Task: estimate the RPBE result for a single Mo adatom on Co(10-10) (remark: functionals disagree on its spin).
Answer: adatom–Co bond length (shortest) at the most stable site 2.31 angstrom, height above the topmost atom of the clean surface at the most stable adsorption site 1.25 angstrom, Bader charge in the ground-state adsorption site 0.34 e and magnitude of the Hirshfeld atomic spin population N↑ − N↓ of the adatom at the minimum-energy site 1.04 Bohr magnetons